Within rSCAN, rock-salt NbC (Fm-3m) is found to have a density of states within about 0.2 eV of the Fermi level of 0.350 states/eV per atom and a mean Fermi velocity of 8.485 10⁵ m/s.